Li2C2O2N8·4H2O (space group No. 2) by r²SCAN+rVV10 => max. phonon frequency 3653 cm-1, ω_LO,max at Γ 3653 cm-1, average phonon wavenumber 945 cm-1, Debye temp. (from avg. phonon frequency) 1814 K, width of the widest forbidden frequency range between phonon bands 1677 cm-1, zero-point energy (ZPE) 175.8 meV per atom
Ga4SnS7 (space group No. 7) by DFT (r2SCAN) => max. phonon frequency 408 cm-1, ω_LO,max at Γ 408 cm-1, average phonon wavenumber 217 cm-1, Debye temp. (from avg. phonon frequency) 416 K, width of the widest forbidden frequency range between phonon bands 32 cm-1, zero-point energy (ZPE) 40.3 meV per atom
Sc(HCO2)3 (space group No. 167) by r²SCAN+rVV10 => max. phonon frequency 3063 cm-1, ω_LO,max at Γ 3062 cm-1, average phonon wavenumber 828 cm-1, Debye temp. (from avg. phonon frequency) 1588 K, width of the widest forbidden frequency range between phonon bands 1313 cm-1, zero-point energy (ZPE) 154.0 meV per atom
Zr5Sn3B (space group No. 193) by DFT (r2SCAN) => max. phonon frequency 514 cm-1, average phonon wavenumber 187 cm-1, Debye temp. (from avg. phonon frequency) 359 K, width of the widest forbidden frequency range between phonon bands 188 cm-1, zero-point energy (ZPE) 34.8 meV per atom, gravimetric heat capacity at constant volume (298 K) 0.251 J g⁻¹ K⁻¹
KCoO2 (space group No. 129) by r²SCAN+U => max. phonon frequency 786 cm-1, ω_LO,max at Γ 782 cm-1, average phonon wavenumber 296 cm-1, Debye temp. (from avg. phonon frequency) 568 K, width of the widest forbidden frequency range between phonon bands 140 cm-1, zero-point energy (ZPE) 55.1 meV per atom
K7Ta(SO4)6 (space group No. 148) by DFT (r2SCAN) => max. phonon frequency 1267 cm-1, ω_LO,max at Γ 1267 cm-1
CeHf3O8 (space group No. 1) by DFT (r2SCAN) => max. phonon frequency 750 cm-1, ω_LO,max at Γ 750 cm-1, average phonon wavenumber 344 cm-1, Debye temp. (from avg. phonon frequency) 661 K, width of the widest forbidden frequency range between phonon bands 0 cm-1, zero-point energy (ZPE) 64.1 meV per atom
CaZnF5 (space group No. 15) by DFT (r2SCAN) (remark: has imaginary modes; may be too low, without LO-TO splitting) => max. phonon frequency 584 cm-1
Sr2ZnBiSb (space group Cmc21) by r²SCAN+rVV10 => max. phonon frequency 170 cm-1, ω_LO,max at Γ 169 cm-1, average phonon wavenumber 101 cm-1, Debye temp. (from avg. phonon frequency) 193 K, width of the widest forbidden frequency range between phonon bands 0 cm-1, zero-point energy (ZPE) 18.7 meV per atom
TbNi4Si (space group Cmmm) by DFT (r2SCAN) => max. phonon frequency 402 cm-1, average phonon wavenumber 198 cm-1, Debye temp. (from avg. phonon frequency) 380 K, width of the widest forbidden frequency range between phonon bands 48 cm-1, zero-point energy (ZPE) 36.9 meV per atom, gravimetric heat capacity at constant volume (298 K) 0.325 J g⁻¹ K⁻¹
SrBiO2F (space group P21/m) by DFT (r2SCAN) => max. phonon frequency 648 cm-1, ω_LO,max at Γ 648 cm-1, average phonon wavenumber 245 cm-1, Debye temp. (from avg. phonon frequency) 470 K, width of the widest forbidden frequency range between phonon bands 0 cm-1, zero-point energy (ZPE) 45.5 meV per atom
YBi2TaO8 (space group Cmmm) by DFT (r2SCAN) (remark: has imaginary modes; may be too low, without LO-TO splitting) => max. phonon frequency 739 cm-1
delta-AuSn (space group No. 194) by DFT (r2SCAN) => max. phonon frequency 169 cm-1, average phonon wavenumber 87 cm-1, Debye temp. (from avg. phonon frequency) 168 K, width of the widest forbidden frequency range between phonon bands 0 cm-1, zero-point energy (ZPE) 16.3 meV per atom, gravimetric heat capacity at constant volume (298 K) 0.155 J g⁻¹ K⁻¹
SrRuO3 (space group C2/c) by DFT (r2SCAN) (remark: has imaginary modes; may be too low, without LO-TO splitting) => max. phonon frequency 680 cm-1
Cs2Mn3Se4 (space group Ibam) by r²SCAN+rVV10 => max. phonon frequency 258 cm-1, ω_LO,max at Γ 258 cm-1, average phonon wavenumber 128 cm-1, Debye temp. (from avg. phonon frequency) 245 K, width of the widest forbidden frequency range between phonon bands 0 cm-1, zero-point energy (ZPE) 23.8 meV per atom
CdCo2F6 (space group No. 162) by r²SCAN+U => max. phonon frequency 488 cm-1, ω_LO,max at Γ 488 cm-1, average phonon wavenumber 254 cm-1, Debye temp. (from avg. phonon frequency) 487 K, width of the widest forbidden frequency range between phonon bands 0 cm-1, zero-point energy (ZPE) 47.2 meV per atom
Mg14ZnFeO16 (space group No. 123) by r²SCAN+U => max. phonon frequency 689 cm-1, ω_LO,max at Γ 681 cm-1, average phonon wavenumber 384 cm-1, Debye temp. (from avg. phonon frequency) 736 K, width of the widest forbidden frequency range between phonon bands 0 cm-1, zero-point energy (ZPE) 71.3 meV per atom
AmAsO4 (space group I41/a) by DFT (r2SCAN) => max. phonon frequency 859 cm-1, ω_LO,max at Γ 858 cm-1, average phonon wavenumber 375 cm-1, Debye temp. (from avg. phonon frequency) 719 K, width of the widest forbidden frequency range between phonon bands 221 cm-1, zero-point energy (ZPE) 69.7 meV per atom
ZnTi(SO4)3 (space group No. 161) by DFT (r2SCAN) => max. phonon frequency 1344 cm-1, average phonon wavenumber 509 cm-1, Debye temp. (from avg. phonon frequency) 976 K, width of the widest forbidden frequency range between phonon bands 240 cm-1, zero-point energy (ZPE) 94.7 meV per atom, gravimetric heat capacity at constant volume (298 K) 0.676 J g⁻¹ K⁻¹
Nb2PdSe2S4 (space group No. 12) by r²SCAN+rVV10 => max. phonon frequency 384 cm-1, average phonon wavenumber 220 cm-1, Debye temp. (from avg. phonon frequency) 422 K, width of the widest forbidden frequency range between phonon bands 0 cm-1, zero-point energy (ZPE) 40.9 meV per atom, gravimetric heat capacity at constant volume (298 K) 0.349 J g⁻¹ K⁻¹
MgB (space group No. 166) by r²SCAN+rVV10 => max. phonon frequency 860 cm-1, average phonon wavenumber 422 cm-1, Debye temp. (from avg. phonon frequency) 810 K, width of the widest forbidden frequency range between phonon bands 27 cm-1, zero-point energy (ZPE) 78.5 meV per atom, gravimetric heat capacity at constant volume (298 K) 1.00 J g⁻¹ K⁻¹
Ba3Y2ReO9 (space group No. 164) by DFT (r2SCAN) (remark: has imaginary modes; may be too low, without LO-TO splitting) => max. phonon frequency 809 cm-1
TlF3 (space group No. 62) by DFT (r2SCAN) => max. phonon frequency 517 cm-1, ω_LO,max at Γ 517 cm-1, average phonon wavenumber 234 cm-1, Debye temp. (from avg. phonon frequency) 450 K, width of the widest forbidden frequency range between phonon bands 0 cm-1, zero-point energy (ZPE) 43.6 meV per atom
CaCuAs (space group No. 194) by DFT (r2SCAN) (remark: may be too low, without LO-TO splitting) => max. phonon frequency 251 cm-1